Calculations on cubic K1 Na2 Sb1 in Fm$\bar{3}$m (anion: Sb) with HSEsol yield a hydrolysis reaction energy ΔE for SbH$_3$ generation of -0.10 eV per H₂O.